spinel MgRh2O4 by HSE06 → formation energy from the elements -1.49 eV/atom
InHf4N3 (P63/mmc, hexagonal) by r²SCAN → formation energy from the elements -1.52 eV/atom
Ba2Ge (Pnma, orthorhombic) by r²SCAN+rVV10 → formation energy from the elements -0.66 eV/atom
Ti5Co3 (P4/mmm, tetragonal) by r²SCAN → formation energy from the elements -0.30 eV/atom
FeSi-type osmium monosilicide by r²SCANh → formation energy from the elements -0.46 eV/atom; vs measured: formation enthalpy = -65.2 kJ/mol, or -0.338 eV/atom (298 K)
CoNiSi (Pnma, orthorhombic) by r²SCAN → formation energy from the elements -0.42 eV/atom
La16Pd31B32C16Sb (I-42m) by r²SCAN → formation energy from the elements -0.56 eV/atom
K2Ag4S3 (C2/m) by r²SCAN → formation energy from the elements -0.61 eV/atom